Simulation summary

Task: estimate the transition-state theory on optB88-vdW//r²SCAN+rVV10 result for the reaction Hf(NEtMe)4 → Hf(NEtMe)3* + NEtMe* (Hf(NEtMe)4 = tetrakis(ethylmethylamido)hafnium) at a full inhibitor layer of aniline (bound by aniline → C6H6N* + ½ H2; 2.7 per nm²) on bare W(110) slab (1.48 nm² supercell, gas pressure 10 Pa) (remark: not checked against measurements; from a constrained structure, not a true saddle; the final products' energy is unknown; the inhibitors move aside, over an unknown barrier; with estimated vibrations).
Answer: log10 of the site-normalised net rate (s⁻¹) at 150 °C, parallel reactions not considered -32.9, log10 of the site-normalised net rate (s⁻¹) at 250 °C, parallel reactions not considered -28.0 and log10 of the site-normalised net rate (s⁻¹) at 350 °C, parallel reactions not considered -24.6

Task: estimate the transition-state theory on r²SCAN+rVV10 result for the reaction [C6H6N]* + RuCpEt(CO)2 → Et* + [C6H6N]Ru(C5H5)(CO)2 (RuCpEt(CO)2 = dicarbonyl(cyclopentadienyl)(ethyl)ruthenium) at a full inhibitor layer of aniline (bound by aniline → C6H6N* + ½ H2; 5.4 per nm²) on bare Cu(111) slab (1.48 nm² supercell, gas pressure 10 Pa) (remark: not checked against measurements; a surface atom is drawn up, over an unknown barrier; an inhibitor lifts off the surface, over an unknown barrier; from a constrained structure, not a true saddle; the final products' energy is unknown; with estimated vibrations).
Answer: log10 of the site-normalised net rate (s⁻¹) at 150 °C, parallel reactions not considered -40.9, log10 of the site-normalised net rate (s⁻¹) at 250 °C, parallel reactions not considered -33.5 and log10 of the site-normalised net rate (s⁻¹) at 350 °C, parallel reactions not considered -28.4

Task: estimate the transition-state theory on rev-vdW-DF2//r²SCAN+rVV10 result for the reaction Hf(NMe2)4 → HfC8H24N4(H)* (in which the surface's O-H bond parts, with what it took from the surface in brackets; Hf(NMe2)4 = tetrakis(dimethylamido)hafnium) at a full inhibitor layer of isopropanol (bound by iPrOH + OH* → C3H7O* + H2O; 5.0 per nm²) on amorphous HfO₂ with 6.7 OH/nm² (1.19 nm² supercell, gas pressure 10 Pa) (remark: not checked against measurements; a product has no bond to the surface, and might desorb; one patch of a glass that a learned potential made; the product can fall back, so it assumes a further step that takes 1 s; with estimated vibrations).
Answer: log10 of the site-normalised net rate (s⁻¹) at 150 °C, parallel reactions not considered -30.4, log10 of the site-normalised net rate (s⁻¹) at 250 °C, parallel reactions not considered -28.6 and log10 of the site-normalised net rate (s⁻¹) at 350 °C, parallel reactions not considered -27.3

Task: estimate the transition-state theory on rev-vdW-DF2//r²SCAN+rVV10 result for the reaction [C4H9S]* + Hf(MeCp)2Me2 → Me* + [C4H9S]Hf(MeCp)2Me (Hf(MeCp)2Me2 = dimethylbis(methylcyclopentadienyl)hafnium) at a full inhibitor layer of butanethiol (bound by BuSH → C4H9S* + ½ H2; 5.7 per nm²), less one molecule per cell, on bare Ru(0001) slab (1.57 nm² supercell, gas pressure 10 Pa) (remark: not checked against measurements; from a constrained structure, not a true saddle; the final products' energy is unknown; with estimated vibrations).
Answer: log10 of the site-normalised net rate (s⁻¹) at 150 °C, parallel reactions not considered -50.4, log10 of the site-normalised net rate (s⁻¹) at 250 °C, parallel reactions not considered -41.3 and log10 of the site-normalised net rate (s⁻¹) at 350 °C, parallel reactions not considered -35.1

Task: estimate the transition-state theory on r²SCAN+rVV10 result for the reaction O-H* + ZrCp(NMe2)3 → O-Zr(C5H5)(NMe2)2* + HNMe2 (ZrCp(NMe2)3 = (cyclopentadienyl)tris(dimethylamido)zirconium) at a full inhibitor layer of (dimethylamino)trimethylsilane (bound by SiMe3(NMe2) + H* → SiC3H9* + C2H7N; 2.8 per nm²), less one molecule per cell, on amorphous SiO₂ with 4.1 OH/nm² (1.45 nm² supercell, gas pressure 10 Pa) (remark: not checked against measurements; an unconfirmed saddle; one patch of a glass that a learned potential made; the separated products may be too high; the slab has a lower form; with estimated vibrations).
Answer: log10 of the site-normalised net rate (s⁻¹) at 150 °C, parallel reactions not considered 3.6, log10 of the site-normalised net rate (s⁻¹) at 250 °C, parallel reactions not considered 2.3 and log10 of the site-normalised net rate (s⁻¹) at 350 °C, parallel reactions not considered 1.4

Q: What does transition-state theory on optB88-vdW//r²SCAN+rVV10 give for the reaction [C2H6N]* + Ru(cymene)(chd) → [C2H6N]Ru(cymene)* + chd (Ru(cymene)(chd) = (1,3-cyclohexadiene)(p-cymene)ruthenium) at a full inhibitor layer of bis(dimethylamino)dimethylsilane (bound by SiMe2(NMe2)2 → SiC4H12N* + C2H6N*; 1.1 per nm²) on TiN(100) (clean surface) (1.78 nm² supercell, gas pressure 10 Pa) (remark: not checked against measurements; a spectator ligand has slipped on or left its metal; from a constrained structure, not a true saddle; with estimated vibrations)?
A: The log10 of the site-normalised net rate (s⁻¹) at 150 °C, parallel reactions not considered is -24.1, the log10 of the site-normalised net rate (s⁻¹) at 250 °C, parallel reactions not considered is -20.0 and the log10 of the site-normalised net rate (s⁻¹) at 350 °C, parallel reactions not considered is -17.2.